First-principles data

Task: estimate the MACE-MPA-0 (machine-learned potential) result for Mn3Co2NiPb6 (Cmmm, No. 65).
Answer: shear modulus (Hill average) 27.85 GPa, Young's modulus (Hill average) 72.38 GPa, Poisson's ratio (Hill average) 0.299, longitudinal speed of sound in a polycrystal 3.023 km/s, transverse speed of sound in a polycrystal 1.618 km/s and elastic Debye temperature 196.2 K

Q: What does MACE-MPA-0+D3(BJ) (machine-learned potential) give for Zr3Si3N8 (R3, No. 146)?
A: The shear modulus (Hill average) is 70.45 GPa, the Young's modulus (Hill average) is 182.0 GPa, the elastic constant C11 is 251.4 GPa, the elastic constant C12 is 96.79 GPa, the elastic constant C13 is 86.42 GPa and the elastic constant C33 is 269.6 GPa.